Simulation summary

β-Ga$_2$O$_3$ (space group C2/m, no. 12), cadmium at the gallium position (CdGa), defect with net charge -1 on a six-coordinate (octahedral) Ga site by r2SCAN + T-matrix (remark: not checked against measurements; the defect's scattering is probably a little low; a charged defect's resonance can depend on the cell's size) → lowest phonon scattering resonance frequency (sharp or broad) from phase-shift analysis 2.5 THz
4H-SiC, silver at the carbon position (AgC), 4H, hexagonal C site, charge state +3 by PBEsol (partly with r2SCAN force constants) + T-matrix (remark: not checked against measurements; the defect's scattering is probably a little low; a charged defect's resonance can depend on the cell's size; from a small supercell, whose images affect the defect strongly) → lowest phonon scattering resonance frequency (sharp or broad) from phase-shift analysis 1.7 THz